When C32H28Ag2F2N2O4 in P-1 is calculated with r2SCAN+rVV10, the number of 4d electrons per silver atom in filled states is 9.8, the occupied Ag 4d band center relative to the valence band maximum is -1.96 eV, the number of 2p electrons per carbon atom in filled states is 2.8, the occupied C 2p band center relative to the valence band maximum is -5.35 eV, the number of 2p electrons per oxygen atom in filled states is 4.7 and the occupied O 2p band center relative to the valence band maximum is -3.78 eV.
When Y3AuGa3Ge2 (yttrium gold gallium germanide) in P-62m is calculated with r²SCAN, the number of 4d electrons per yttrium atom in filled states is 2.1, the Y 4d-band center vs. E_F (occupied states) is -2.85 eV, the number of 5d electrons per gold atom in filled states is 9.5, the Au 5d-band center vs. E_F (occupied states) is -5.89 eV, the number of 4s electrons per gallium atom in filled states is 1.2 and the Ga 4s-band center vs. E_F (occupied states) is -6.81 eV.
We ran r²SCAN on Ba2LaTaO6 in C2/m and found that its number of 5p electrons per barium atom in filled states is 5.9, its occupied Ba 5p band center relative to the valence band maximum is -10.72 eV, its number of 5d electrons per lanthanum atom in filled states is 1.3, its occupied La 5d band center relative to the valence band maximum is -2.20 eV, its number of 4f electrons per lanthanum atom in filled states is 0.3 and its occupied La 4f band center relative to the valence band maximum is -1.15 eV.
When Zr2Ta3Fe intermetallic in R-3m is calculated with r²SCAN, the number of 4d electrons per zirconium atom in filled states is 3.0, the Zr 4d-band center vs. E_F (occupied states) is -1.43 eV, the number of 5d electrons per tantalum atom in filled states is 4.1, the Ta 5d-band center vs. E_F (occupied states) is -1.76 eV, the number of 3d electrons per iron atom in filled states is 6.8 and the Fe 3d-band center vs. E_F (occupied states) is -1.97 eV.
We ran r²SCAN on V4AuC3 in P63/mmc and found that its number of 3d electrons per vanadium atom in filled states is 3.8, its V 3d-band center vs. E_F (occupied states) is -3.09 eV, its number of 5d electrons per gold atom in filled states is 9.6, its Au 5d-band center vs. E_F (occupied states) is -4.95 eV, its number of 2p electrons per carbon atom in filled states is 3.3 and its C 2p-band center vs. E_F (occupied states) is -4.54 eV.
We ran r²SCAN on CsAlF4 in P-62m and found that its number of 5p electrons per cesium atom in filled states is 5.9, its occupied Cs 5p band center relative to the valence band maximum is -4.10 eV, its number of 3p electrons per aluminum atom in filled states is 0.5, its occupied Al 3p band center relative to the valence band maximum is -3.53 eV, its number of 2p electrons per fluorine atom in filled states is 5.7 and its occupied F 2p band center relative to the valence band maximum is -1.61 eV.
When LaGaZrO5 in C2/c is calculated with r²SCAN, the number of 4p electrons per gallium atom in filled states is 0.7, the occupied Ga 4p band center relative to the valence band maximum is -2.85 eV, the number of 4d electrons per zirconium atom in filled states is 1.7, the occupied Zr 4d band center relative to the valence band maximum is -2.58 eV, the number of 2p electrons per oxygen atom in filled states is 4.9 and the occupied O 2p band center relative to the valence band maximum is -1.62 eV.
When C5H11N3S in P2_1/c is calculated with r2SCAN+rVV10, the number of 3p electrons per sulfur atom in filled states is 4.4 and the occupied S 3p band center relative to the valence band maximum is -1.28 eV.
We ran r2SCAN+rVV10 on SrLaSe2F in P4/nmm and found that its number of 2p electrons per fluorine atom in filled states is 5.8 and its occupied F 2p band center relative to the valence band maximum is -4.14 eV.
We ran r²SCAN on Sc4Fe3In16 in P4/mmm and found that its number of 5p electrons per indium atom in filled states is 2.2 and its In 5p-band center vs. E_F (occupied states) is -3.49 eV.
When La2CoNi intermetallic in P2_1/m is calculated with r²SCAN, the number of 3d electrons per nickel atom in filled states is 8.8 and the Ni 3d-band center vs. E_F (occupied states) is -1.97 eV.
We ran r²SCAN on PbB4S7 in Pmn21 and found that its number of 6s electrons per lead atom in filled states is 2.0, its occupied Pb 6s band center relative to the valence band maximum is -6.88 eV, its number of 6p electrons per lead atom in filled states is 1.5, its number of 2p electrons per boron atom in filled states is 2.3, its number of 3p electrons per sulfur atom in filled states is 4.3 and its occupied S 3p band center relative to the valence band maximum is -3.31 eV.
We ran r²SCAN on Sc3Ru3Ge2Si in P-62m and found that its number of 4p electrons per germanium atom in filled states is 3.1, its Ge 4p-band center vs. E_F (occupied states) is -3.07 eV, its number of 3p electrons per silicon atom in filled states is 2.7 and its Si 3p-band center vs. E_F (occupied states) is -4.30 eV.
We ran r²SCAN on Hf2Ag3In2 intermetallic in C2/m and found that its number of 5d electrons per hafnium atom in filled states is 3.1, its Hf 5d-band center vs. E_F (occupied states) is -1.74 eV, its number of 4d electrons per silver atom in filled states is 9.8, its Ag 4d-band center vs. E_F (occupied states) is -5.12 eV, its number of 5s electrons per indium atom in filled states is 1.2 and its In 5s-band center vs. E_F (occupied states) is -6.25 eV.
When AgBiO2 (silver bismuth oxide) in P6_3/mmc is calculated with r²SCAN, the number of 2p electrons per oxygen atom in filled states is 5.0 and the occupied O 2p band center relative to the valence band maximum is -3.55 eV.
When Cu2NpCl6 in P21/c is calculated with r2SCAN+U+rVV10, the number of 3d electrons per copper atom in filled states is 9.8, the occupied Cu 3d band center relative to the valence band maximum is -1.35 eV, the number of 6d electrons per neptunium atom in filled states is 2.1, the number of 5f electrons per neptunium atom in filled states is 3.9, the occupied Np 5f band center relative to the valence band maximum is -0.90 eV and the number of 3p electrons per chlorine atom in filled states is 5.4.